At the MACE-MPA-0 (machine-learned potential) level, AlGaCu (space group P4/nmm, no. 129) shows a min. optical phonon freq. at Γ (imag. as negative) of 104.0 cm⁻¹.

At the SevenNet-0 (machine-learned potential) level, AuAgBa$_{2}$Sb$_{2}$ (space group Pc, no. 7) ([100] axis strained uniaxially by +0.5%) shows a min. optical phonon freq. at Γ (imag. as negative) of 28.60 cm⁻¹.

At the DFT (r2SCAN) level, ZnHgSSe (space group R3m, no. 160) (-1.5% equibiaxial strain in (0001), other strain components zero) shows a min. optical phonon freq. at Γ (imag. as negative) of 15.40 cm⁻¹.

According to DFT (PBEsol), SnZn4Se5 (space group I-4) has a min. optical phonon freq. at Γ (imag. as negative) of 48.73 cm⁻¹, an average electronic part of the relative permittivity of 8.652 and a n$_{avg}$ (long-wavelength limit, mean over directions) of 2.942.